DFT results

We ran r2SCAN on the (112) surface of CaSeO4 [I41/a] (ending in O over O, O and O) and found that its change in distance of the outermost O atoms from the slab midplane on relaxation is 0.13 Å.

When the (110) facet of nickel rhenium oxide NiRe<sub>2</sub>O<sub>8</sub> [C2/m, no. 12] (terminated by half a plane of O over half a plane of O and Re) is calculated with r²SCAN+U+rVV10, the change in distance of the outermost O atoms from the slab midplane on relaxation is 0.12 Å.

When the (111) surface of GaSbS3 [Pnma] (ending in S (out of GaS) over GaS, SbS, Ga (out of GaS) and S) is calculated with r²SCAN+rVV10, the change in distance of the outermost S atoms from the slab midplane on relaxation is -0.01 Å.

We ran r2SCAN on the (110) facet of rock-salt YbS (terminated by YbS over YbS) and found that its change in distance of the outermost Yb atoms from the slab midplane on relaxation is -0.14 Å and its change in distance of the outermost S atoms from the slab midplane on relaxation is 0.03 Å.